Within DFT-PBE, a neutral Li-on-Mg antisite defect in tetragonal LiCaMg₂ (P4/mmm) (32-atom supercell) is found to have a D(E) averaged from about 0.4 eV below to about 0.4 eV above EF of 0.620 states/eV per atom.

Within DFT-r2SCAN, orthorhombic TiMo₇ (Cmmm) is found to have a D(E) averaged from about 0.4 eV below to about 0.4 eV above EF of 0.506 states/eV per atom.